delta-Ni2Al3, uniaxial [11-20] strain of -2%
functional: MACE-MPA-0 (machine-learned potential)
remark: without LO-TO splitting
highest zone-center phonon frequency: 365 cm-1

Bi2In2CuAg in F222
functional: r2SCAN meta-GGA
remark: without LO-TO splitting
highest zone-center phonon frequency: 135 cm-1

ordered MnIn0.5Ga0.5 in P4/mmm, at the lattice parameters of Ti2InGa
functional: HISS
remark: without LO-TO splitting
highest zone-center phonon frequency: 217 cm-1

Hg2Zn3Se4Te in R3m, +1% biaxial strain in the (0001) plane, other dimensions held
functional: Stillinger-Weber (force field)
remark: without LO-TO splitting
highest zone-center phonon frequency: 310 cm-1

Ni5Al3 in Cmmm, +1% biaxial strain in the (100) plane
functional: EAM (force field)
remark: without LO-TO splitting
highest zone-center phonon frequency: 406 cm-1

ordered Mg0.25Zn0.75Se0.5S0.25Te0.25 in Cm
functional: PET-MAD-S 1.6 (machine-learned potential)
remark: without LO-TO splitting
highest zone-center phonon frequency: 331 cm-1

GaCdSbSe in R3m, at the lattice parameters of CdGaAsSe
functional: r2SCAN meta-GGA
remark: without LO-TO splitting
highest zone-center phonon frequency: 262 cm-1

GaAgTi2 in Fm-3m
functional: PET-MAD-S 1.6 (machine-learned potential)
remark: without LO-TO splitting
highest zone-center phonon frequency: 216 cm-1